First-principles data

## orthorhombic CoErSn [Pnma]
DFT-r2SCAN results
mean energy of a set of vacancies: 1.54 eV

## orthorhombic AlIn₂Pd₅ [Pbam]
DFT-r2SCAN results
mean energy of a set of vacancies: 0.98 eV

## tetragonal GeHf₂ [I4/mcm]
DFT-r2SCAN results
mean energy of a set of vacancies: 3.32 eV

## Ti4Fe4Si7 [I4/mmm]
DFT-r2SCAN results
mean energy of a set of vacancies: 1.56 eV

## orthorhombic GeLa₂Ni₂ [Immm]
DFT-r2SCAN results
mean energy of a set of vacancies: 1.12 eV

## SrNi2Al9 [P6/mmm]
DFT-r2SCAN results
mean energy of a set of vacancies: 0.64 eV

## monoclinic CoNiSb₆ [C2/m]
DFT-r2SCAN results
mean energy of a set of vacancies: 1.15 eV

## tetragonal Co₄FeNi₇ [P4/mmm]
DFT-r2SCAN results
mean energy of a set of vacancies: 1.59 eV

## Fe4CoAl2 [R-3m]
DFT-r2SCAN results
mean energy of a set of vacancies: 1.20 eV

## NaTl-type LiCd [Fd-3m]
DFT-r2SCAN results
mean energy of a set of vacancies: 0.81 eV

## tetragonal CoGdSi [P4/nmm]
DFT-r2SCAN results
mean energy of a set of vacancies: 2.17 eV

## Y2Al3 [Immm]
DFT-r2SCAN results
mean energy of a set of vacancies: 1.61 eV

## BaMg2 [P63/mmc]
DFT-r2SCAN results
mean energy of a set of vacancies: 1.01 eV

## Zr6Cu16Al7 [Fm-3m]
DFT-r2SCAN results
mean energy of a set of vacancies: 1.84 eV

## Co2Pd [I4/mmm]
DFT-r2SCAN results
mean energy of a set of vacancies: 1.38 eV

## Ti2Ge3 [Cmce]
DFT-r2SCAN results
mean energy of a set of vacancies: 1.40 eV